First-principles data

r2SCAN+rVV10 run on AgSbSe (No. 62) finished: equilibrium crystal shape (ECS) elongation = 1.15, equilibrium morphology flatness = 1.05, largest {hkl} Wulff area fraction = 26 %, average surface energy of the equilibrium crystal shape = 0.42 J/m², ΔEf (5 nm particle) = 0.007 eV per atom, ECS sphericity = 0.94